First-principles data

Ruddlesden–Popper Sr₄Ru₃O₁₀ (Cmce) by DFT-r2SCAN → lightness in the CIE L*a*b* color space 46, a* 5, CIELAB yellow-blue coordinate b* -10, CIELAB chroma C* 12
HfWZn₄ (F4̄3m) by DFT-r2SCAN → lightness in the CIE L*a*b* color space 74, a* 1, CIELAB yellow-blue coordinate b* 0.00, CIELAB chroma C* 1
hcp Ru by DFT-r2SCAN → lightness in the CIE L*a*b* color space 88, a* -3, CIELAB yellow-blue coordinate b* -2, CIELAB chroma C* 3
YMgZn₂ (P6₃/mmc) by DFT-r2SCAN → lightness in the CIE L*a*b* color space 80, a* -1, CIELAB yellow-blue coordinate b* 4, CIELAB chroma C* 4
Ag₂ICl₂ (Immm) by r²SCAN+rVV10 → lightness in the CIE L*a*b* color space 74, a* -3, CIELAB yellow-blue coordinate b* 62, CIELAB chroma C* 62
Rh₂IrZn (P4/mmm) by DFT-r2SCAN → lightness in the CIE L*a*b* color space 88, a* -2, CIELAB yellow-blue coordinate b* 1, CIELAB chroma C* 2
LaRh₂Si₂ (I4/mmm) by DFT-r2SCAN → lightness in the CIE L*a*b* color space 72, a* 4, CIELAB yellow-blue coordinate b* 1, CIELAB chroma C* 4
La2CoAl8 (P4/mmm) by DFT-r2SCAN → lightness in the CIE L*a*b* color space 81, a* 2, CIELAB yellow-blue coordinate b* -2, CIELAB chroma C* 3
MgNi₂Ir (Cmmm) by DFT-r2SCAN → lightness in the CIE L*a*b* color space 83, a* 1, CIELAB yellow-blue coordinate b* 5, CIELAB chroma C* 5
Y₂Ni₂B₂CN (P4mm) by DFT-r2SCAN → lightness in the CIE L*a*b* color space 71, a* 1, CIELAB yellow-blue coordinate b* 0.00, CIELAB chroma C* 1
Co₃Ir (P6̄m2) by DFT-r2SCAN → lightness in the CIE L*a*b* color space 86, a* 1, CIELAB yellow-blue coordinate b* 1, CIELAB chroma C* 2
Hf₃Zr₂Sb₂ (C2/m) by DFT-r2SCAN → lightness in the CIE L*a*b* color space 75, a* 1, CIELAB yellow-blue coordinate b* 2, CIELAB chroma C* 3